Computed values

compound	symmetry	system	functional	remark	M_tot per cell [μB]	maximum atom-resolved spin moment [μB]
Y2GeSiO7	Cm, #8	neutral Si monovacancy, 55-atom cell	AM05	-	4	1.099
GaAlPAs	Pmm2, #25	neutral As self-interstitial, 32-atom cell	DFT (r2SCAN)	-	0.998	0.175
HfSiO4	F-43m	Bi substituting for Hf, 1 in 4	DFT (PBE)	-	1	0.144
Cd6SSe5	R3, #146	Sb at the Cd position (site 1 of 4), 1 in 12	AM05	doubtful	0.482	0.122
Sr3Ti2SnO9	P4/mmm	F substituting for O (site 1 of 4), 1 in 18	DFT (r2SCAN)	doubtful: the moment doesn't fit the electron count, so bands are partly filled on this k-mesh	0.723	0.221
Mg2SSe	P3m1	P substituting for Se (site 1 of 2), 1 in 8	DFT (PBE)	doubtful: the moment doesn't fit the electron count, so bands are partly filled on this k-mesh	0.778	0.227
AgCrZrSe4 (silver chromium zirconium selenide)	P2/m, #10	Mg at the Cr position, 1 in 4	DFT (r2SCAN)	doubtful: the moment doesn't fit the electron count, so bands are partly filled on this k-mesh	8.298	2.887
HfZrO4 (hafnium zirconium oxide)	P21/m, #11	neutral Hf monovacancy, 24-atom cell	DFT (PBEsol)	doubtful	0.000	0.000